| Formula | Symmetry | Theory | Remark | Result |
|---|---|---|---|---|
| TiBi2Sb | Cmc21 | DFT-HSE06 | - | volume 24.8 Å³/atom |
| Cs₂InCrCl₆ | Fm3̄m | PET-OMat-S (machine-learned potential) | not the ground state | bulk modulus 19 GPa |